[LAK on r2SCAN geometries] a-In–Ga–Zn–O with cation ratio In:Ga:Zn = 2:1:1, O atom (bonded to 3 In and 1 Ga at 2.10 to 2.25 Å), quenched sample no. 2, free of defects (remark: such values missed their lab check; a learned potential made the glass): ¹⁷O quadrupole coupling constant (C_Q) = 1.74 MHz
[rev-vdW-DF2//r2SCAN+rVV10] bare tungsten(110), tetrakis(dimethylamido)hafnium adsorbed on a full inhibitor layer of CF3COOH (bound by CF3COOH → C2OF3* + O* + ½ H2; 3.4 per nm²), in-plane cell area 1.48 nm² (remark: not checked against measurements; the adsorbed precursor is ionized, so this holds only at about one per cell): adsorption energy for molecular (undissociated) adsorption, negative if favorable = -1.10 eV
[optB88-vdW//r2SCAN+rVV10] a-Al2O3 (7.2 OH/nm²), Mo(CO)6 adsorbed on a full inhibitor layer of bis(dimethylamino)dimethylsilane (bound by SiMe2(NMe2)2 + H* → SiC4H12N* + C2H7N; 1.8 per nm²), in-plane cell area 1.11 nm² (remark: not checked against measurements; one patch of a glass that a learned potential made; the slab has a lower form): adsorption energy for molecular (undissociated) adsorption, negative if favorable = -0.71 eV
[RPBE//rev-vdW-DF2] SiHOC(CH3)(CHC(CH3)(O)) adsorbed on Ni/Si-terminated NiSi(010) (axes b < a < c) (remark: the same calculation in rev-vdW-DF2 missed its lab check): E_f (vs. CH4(g), H2O(g), SiH4(g), H2(g)) = 5.03 eV
[rev-vdW-DF2] reaction Ru(MeCp)* → Ru(cyclo[C(CH2)CHCHCHCH])* + H* on Ru(0001) (remark: this method puts whole depositions too far uphill): energy of reaction with all species adsorbed separately = -0.07 eV
[r2SCAN with HSE06 band edges] ZrO2 (Pca21), Rh on Zr's site, in the growth that favours it most, with chemical potentials relative to the elements of -0.32 eV for Rh and -8.63 eV for Zr (remark: not checked against measurements): defect formation energy of the -3 charge state for EF at the valence band edge = 11.31 eV, formation energy (EF = Eg/2) = 1.01 eV
[r2SCAN+rVV10] a free-standing (101) film of 8 cation layers cut from tetragonal (P42/nmc) Hf0.5Zr0.5O2, indexed on a 3.6 × 3.6 × 5.2 Å cell, Hf and Zr in alternate planes, bare (remark: this method missed its lab check): Δd_1,2/d_bulk (cation layers counted from the surface, average of both surfaces) = -1.8 %, Δd_2,3/d_bulk (cation layers counted from the surface, average of both surfaces) = -0.3 %, Δd_3,4/d_bulk (cation layers counted from the surface, average of both surfaces) = -0.2 %, Δd_4,5/d_bulk (cation layers counted from the surface, average of both surfaces) = -0.2 %
[transition-state theory with Eckart tunneling on PW6B95-D3(BJ)//ωB97X-D3(BJ)] gas-phase reaction SnCl2 + HCOOH → Sn(HCOO)Cl + HCl (remark: the same calculation in ωB97M-V missed its lab check on rates): log10 of the high-pressure-limit rate constant (cm³ molecule⁻¹ s⁻¹) at 100 °C = -15.3, log10 of the high-pressure-limit rate constant (cm³ molecule⁻¹ s⁻¹) at 200 °C = -15.1, log10 of the high-pressure-limit rate constant (cm³ molecule⁻¹ s⁻¹) at 300 °C = -14.9, log10 of the high-pressure-limit rate constant (cm³ molecule⁻¹ s⁻¹) at 400 °C = -14.8
[r2SCAN+rVV10] monoclinic HfO2 (P21/c) missing 3.12% of its O atoms, with the resulting vacancies uncompensated, coherent with the polar phase's (111) plane at +2% biaxial strain, in its own energetically preferred orientation, Hf32O62 simulation cell (remark: not checked against measurements): one third of the trace of the static dielectric tensor at fixed strain = 18.7, out-of-plane static permittivity at fixed strain, long axis about 55° and twofold axis about 55° from the film normal, with the normal inside the obtuse monoclinic angle = 19.4, ε∞ (mean) = 5.16, lowest principal static κ at fixed strain = 15.7, second-largest principal static permittivity at constant strain = 20.0, maximum principal static dielectric constant, strain-clamped = 20.3
[DD-r2SCAN] monoclinic hafnia, Sr_Hf center, spin-polarized, total moment 1 μB at charge state +1 and 0 μB at charge state 0, not the lowest-energy structure but a metastable one at charge state 0 (remark: the host also self-traps holes; from an extrapolated curve; such barriers missed their lab check, and real ones can be far lower): classical hole trapping barrier from configuration-coordinate potential energy curves, defect charge 0 before capture = 0.01 eV, ΔEb for h⁺ capture (Marcus), initial charge state 0 = 0.01 eV
[scalar-relativistic ωB97M-V] pair of neutral Ar and Ca atoms in vacuum, lowest electronic state found, relative to the separated-atom limit (remark: not checked against measurements): interaction energy ΔE_int at 1.1 Å = 67.28 eV, interaction energy ΔE_int at 1.2 Å = 48.45 eV, interaction energy ΔE_int at 1.3 Å = 34.82 eV, interaction energy ΔE_int at 1.4 Å = 25.14 eV, interaction energy ΔE_int at 1.5 Å = 18.08 eV, interaction energy ΔE_int at 1.6 Å = 12.92 eV
[detailed balance with unit sticking on r2SCAN+rVV10//rev-vdW-DF2] cyclo[C(CH2CH3)(SiCl3)CHCHCHCH] adsorbed on Si-terminated NiSi2(111) (remark: the same calculation in rev-vdW-DF2 missed its lab check on binding energies): log10 of the desorption rate constant in s⁻¹ at 200 °C = 8.4, log10 of the desorption rate constant in s⁻¹ at 300 °C = 10.2, log10 of the desorption rate constant in s⁻¹ at 400 °C = 11.5
[ωB97M-V//ωB97X-D3(BJ)] gaseous ReO2Cl, name: chlorodioxorhenium: spin multiplicity of the lowest electronic state = 1
[DFT (r2SCAN)] zinc (Zn) (P63/mmc, #194), (0001)-oriented surface, relaxed 1×1 slab, 19.7 Å thick, cleaved across a 2.46 Å interlayer gap: vacuum work function = 4.2 eV [measured: Zn (hcp, P63/mmc): work function 4.22 eV (photoelectric)]
[scalar-relativistic r2SCAN] pair of neutral Kr and La atoms in vacuum, spin treatment: unrestricted, state: lowest found: Nα − Nβ at R = 1.4 Å = 3, Nα − Nβ at R = 1.5 Å = 3, Nα − Nβ at R = 1.6 Å = 3, Nα − Nβ at R = 1.8 Å = 1, Nα − Nβ at R = 2 Å = 1, Nα − Nβ at R = 2.2 Å = 1
[DFT (r2SCAN)] α-quartz silica, C_i center, total magnetic moment 1 μB for q = +1 and 0 μB for q = 0 (remark: one charge is never the lowest (negative U); the same atoms are lower as another defect): ΔQ (+1/0) = 1.50 amu^½ Å, largest single-atom relaxation between charge states +1 and 0 = 0.11 Å